Calculated properties

Calculations on In$_{2}$Al$_{2}$As$_{2}$SbP in Pm (+2% biaxial strain in the (100) plane) with GW (G0W0 from PBEsol) yield a calculated electronic band gap of 0.8 eV.